Calculations on a surface Si atom (bonded to 3 O, and to C of the adsorbate; 1.2 Å below the adsorbate-free surface's top heavy atom) beside reacted C2H4 (inserted into a surface Si-O bond) on SiO2 (amorphous, 4.1 surface OH per nm²) (coverage 0.69 per nm²) with r2SCAN+rVV10 (remark: one small patch, and a learned potential made the glass; the surface is metastable, as it has a lower form; other products may be lower) yield a shortest bond length Si-O of 1.61 Å, a longest bond length Si-O of 1.66 Å and a bond length Si-C (to the adsorbate) of 1.86 Å.